Calculated properties

crystal; symmetry; theory; remark; enthalpy of mixing ΔH_mix from the Cmcm end members WAs and TaAs [meV per atom]
Ta5WAs6 (tantalum tungsten arsenide); Amm2, No. 38; vdW-DF-C09; doubtful: it includes the strain energy of another functional's geometry; -13.41